Computed values

formula & space group & case & method & remark & substitution energy [eV] \\
\hline
InGaS3 & R3c & gallium-site lead (Pb_Ga), 1 out of 8 & PBEsol & doubtful & 1.3 \\
Nb2WCN2 & Amm2 & niobium-site antimony (Sb_Nb) (next to 2 C and 4 N), 1 out of 10 & r²SCAN+SOC & doubtful: it includes the strain energy of another functional's geometry & 5.7 \\
SnSi3 & R3m & P substituting for Si (next to 3 Si and 1 Sn), 1 in 21 & rev-vdW-DF2 & doubtful: it includes the strain energy of another functional's geometry & 0.5 \\
Co & Fm-3m & Cu substituting for Co, 1 in 27 & SevenNet-l3i5 (machine-learned potential) & - & 0.4 \\
ZrTiSe3Te & Pm & Al substituting for Ti, 1 in 4 & r²SCAN+D3(BJ) & - & 1.8 \\
WMo3S2Se6 & Cm & Bi substituting for Mo (site 1 of 3), 1 in 6 & r²SCAN+rVV10 & doubtful: it includes the strain energy of another functional's geometry & 5.6 \\
demicheleite-(Br) (bismuth sulfide bromide) & Pnma & sulfur-site selenium (Se_S), 1 out of 8 & PBE+D3(BJ) & - & 0.2 \\
ZrMoS4 & R3m & zirconium-site tantalum (Ta_Zr), 1 out of 4 & rev-vdW-DF2 & doubtful: it includes the strain energy of another functional's geometry & 0.7 \\
Ba2LaNbO6 & C2/m & lanthanum-site strontium (Sr_La), 1 out of 4 & r2SCAN & doubtful: it includes the strain energy of another functional's geometry & 3.9 \\
pyrite-type PtSb2 & Pa-3 & Sn substituting for Sb, 1 in 16 & PBEsol & - & 0.2 \\
GeSi5C5Sn & P3m1 & silicon-site aluminum (Al_Si) (site 1 of 5), 1 out of 20 & PBE & - & -0.5 \\
zinc-blende gallium(III) nitride & - & nitrogen-site selenium (Se_N), 1 out of 16 & PBE & doubtful & 2.6 \\
Al4P3N & P-43m & Ge substituting for P, 1 in 12 & PBEsol & doubtful: it includes the strain energy of another functional's geometry & 2.1 \\
GeSiO4 & P-421m & Sn substituting for Ge, 1 in 4 & PET-OMAD-S+D3(BJ) (machine-learned potential) & - & 0.9 \\
Mg2Pb3SnS6 & P3m1 & sulfur-site antimony (Sb_S) (site 2 of 6), 1 out of 18 & PBE & - & 2.2 \\
Si2CO2 & - & silicon-site aluminum (Al_Si) in a sheet, 1 out of 8 & PBE+D3(BJ) & doubtful: it includes the strain energy of another functional's geometry & 1.1 \\